Calculated properties

Task: estimate the MACE-MPA-0 (machine-learned potential) result for Zr2Al [Cmcm].
Answer: elastic stiffness c44 53.93 GPa, VRH Poisson's ratio 0.283, polycrystalline longitudinal sound velocity 5.584 km/s, polycrystalline transverse sound velocity 3.070 km/s and Debye temperature from elastic wave velocities 372.7 K

Q: What does MACE-MPA-0+D3(BJ) (machine-learned potential) give for germanium disulfide [P42/nmc]?
A: The elastic stiffness c44 is 2.01 GPa and the VRH Poisson's ratio is 0.272.

Task: estimate the PET-OMat-S (machine-learned potential) result for CaGa2SiN4 [I-42m].
Answer: elastic stiffness c44 117.5 GPa, VRH Poisson's ratio 0.292, polycrystalline longitudinal sound velocity 7.140 km/s, polycrystalline transverse sound velocity 3.871 km/s and Debye temperature from elastic wave velocities 560.6 K

Q: What does MACE-MPA-0 (machine-learned potential) give for Ag7Cu3 [P4/mmm]?
A: The elastic stiffness c44 is 46.73 GPa, the VRH Poisson's ratio is 0.358, the polycrystalline longitudinal sound velocity is 3.633 km/s, the polycrystalline transverse sound velocity is 1.710 km/s and the Debye temperature from elastic wave velocities is 226.2 K.

Q: What does SevenNet-0 (machine-learned potential) give for NaScBi2O6 [R3]?
A: The elastic stiffness c44 is 39.32 GPa and the VRH Poisson's ratio is 0.306.

Q: What does PET-MAD-S 1.6 (machine-learned potential) give for Ag5Se4 [I4/m]?
A: The elastic stiffness c44 is 4.47 GPa, the VRH Poisson's ratio is 0.417, the polycrystalline longitudinal sound velocity is 3.074 km/s, the polycrystalline transverse sound velocity is 1.161 km/s and the Debye temperature from elastic wave velocities is 133.2 K.

Task: estimate the SevenNet-l3i5 (machine-learned potential) result for RhCo2 [P4/nmm].
Answer: elastic stiffness c44 172.3 GPa, VRH Poisson's ratio 0.320, polycrystalline longitudinal sound velocity 6.162 km/s, polycrystalline transverse sound velocity 3.170 km/s and Debye temperature from elastic wave velocities 463.5 K

Q: What does Stillinger-Weber (force field) give for CdHgSSe [P3m1]?
A: The elastic stiffness c44 is 25.76 GPa, the VRH Poisson's ratio is 0.287, the polycrystalline longitudinal sound velocity is 3.782 km/s, the polycrystalline transverse sound velocity is 2.066 km/s and the Debye temperature from elastic wave velocities is 230.2 K.

Q: What does MACE-MPA-0 (machine-learned potential) give for Rb2NiBr5 [I4mm]?
A: The elastic stiffness c44 is 4.85 GPa, the VRH Poisson's ratio is 0.279, the polycrystalline longitudinal sound velocity is 2.034 km/s, the polycrystalline transverse sound velocity is 1.127 km/s and the Debye temperature from elastic wave velocities is 113.2 K.

Task: estimate the PET-OMat-S+D3(BJ) (machine-learned potential) result for BaBrI [P-62m].
Answer: elastic stiffness c44 16.86 GPa, VRH Poisson's ratio 0.290, polycrystalline longitudinal sound velocity 2.976 km/s, polycrystalline transverse sound velocity 1.620 km/s and Debye temperature from elastic wave velocities 161.7 K

Q: What does PET-OMat-S+D3(BJ) (machine-learned potential) give for Cr2CoGaO6 [R3]?
A: The elastic stiffness c44 is 119.5 GPa and the VRH Poisson's ratio is 0.278.

Q: What does DFT-PBEsol give for LaYCu2 [Fm-3m]?
A: The elastic stiffness c44 is 26.91 GPa, the VRH Poisson's ratio is 0.333, the polycrystalline longitudinal sound velocity is 3.888 km/s, the polycrystalline transverse sound velocity is 1.945 km/s and the Debye temperature from elastic wave velocities is 232.9 K.

Task: estimate the SevenNet-l3i5 (machine-learned potential) result for Cs2AuH5 [I4mm].
Answer: elastic stiffness c44 5.94 GPa, VRH Poisson's ratio 0.279, polycrystalline longitudinal sound velocity 2.042 km/s, polycrystalline transverse sound velocity 1.131 km/s and Debye temperature from elastic wave velocities 131.9 K

Q: What does PET-OMat-S (machine-learned potential) give for BeZn3S4 [I-42m]?
A: The elastic stiffness c44 is 53.15 GPa, the VRH Poisson's ratio is 0.272, the polycrystalline longitudinal sound velocity is 5.870 km/s, the polycrystalline transverse sound velocity is 3.284 km/s and the Debye temperature from elastic wave velocities is 410.8 K.

Q: What does PET-OMat-S (machine-learned potential) give for YRh2GaSi [P4/nmm]?
A: The elastic stiffness c44 is 43.80 GPa, the VRH Poisson's ratio is 0.373, the polycrystalline longitudinal sound velocity is 5.025 km/s, the polycrystalline transverse sound velocity is 2.260 km/s and the Debye temperature from elastic wave velocities is 293.7 K.

Q: What does PET-OMat-S (machine-learned potential) give for VFe4AlSi2 [R-3m]?
A: The elastic stiffness c44 is 134.1 GPa, the VRH Poisson's ratio is 0.254, the polycrystalline longitudinal sound velocity is 7.851 km/s, the polycrystalline transverse sound velocity is 4.511 km/s and the Debye temperature from elastic wave velocities is 671.2 K.

Q: What does EAM (force field) give for Zr8Au [I4/mmm]?
A: The elastic stiffness c44 is 42.92 GPa, the VRH Poisson's ratio is 0.379, the polycrystalline longitudinal sound velocity is 4.175 km/s, the polycrystalline transverse sound velocity is 1.843 km/s and the Debye temperature from elastic wave velocities is 217.4 K.

Task: estimate the MACE-MPA-0 (machine-learned potential) result for Mg2SnSiP4 [I-4].
Answer: elastic stiffness c44 38.98 GPa, VRH Poisson's ratio 0.335, polycrystalline longitudinal sound velocity 6.357 km/s, polycrystalline transverse sound velocity 3.165 km/s and Debye temperature from elastic wave velocities 370.9 K

Q: What does SevenNet-l3i5 (machine-learned potential) give for LaNiSiN [P4/nmm]?
A: The elastic stiffness c44 is 39.48 GPa, the VRH Poisson's ratio is 0.362, the polycrystalline longitudinal sound velocity is 5.484 km/s, the polycrystalline transverse sound velocity is 2.548 km/s and the Debye temperature from elastic wave velocities is 342.4 K.

Q: What does PET-OMat-S (machine-learned potential) give for MgZnGa [P-6m2]?
A: The elastic stiffness c44 is 13.51 GPa, the VRH Poisson's ratio is 0.365, the polycrystalline longitudinal sound velocity is 4.067 km/s, the polycrystalline transverse sound velocity is 1.874 km/s and the Debye temperature from elastic wave velocities is 239.3 K.

Q: What does hybrid DFT (HSE06) give for Cs4BeP2 [R-3m]?
A: The elastic stiffness c44 is 4.92 GPa, the VRH Poisson's ratio is 0.301, the polycrystalline longitudinal sound velocity is 2.595 km/s, the polycrystalline transverse sound velocity is 1.383 km/s and the Debye temperature from elastic wave velocities is 133.5 K.

Q: What does SevenNet-0 (machine-learned potential) give for LaAgGa2Al [I-4m2]?
A: The elastic stiffness c44 is 16.73 GPa, the VRH Poisson's ratio is 0.395, the polycrystalline longitudinal sound velocity is 3.771 km/s, the polycrystalline transverse sound velocity is 1.572 km/s and the Debye temperature from elastic wave velocities is 192.1 K.

Task: estimate the PET-MAD-S 1.6 (machine-learned potential) result for NaLi2WO3F3 [R3].
Answer: elastic stiffness c44 30.97 GPa, highest zone-center phonon frequency of the computed cell 924.0 cm⁻¹, excess enthalpy over a mechanical mixture of R3 Na3WO3F3 and R3 Li3WO3F3 -1.999 meV/atom, VRH Poisson's ratio 0.252, polycrystalline longitudinal sound velocity 4.600 km/s and polycrystalline transverse sound velocity 2.649 km/s

Task: estimate the PET-OMat-S (machine-learned potential) result for trirutile-type nickel antimonate.
Answer: elastic stiffness c44 90.39 GPa and VRH Poisson's ratio 0.304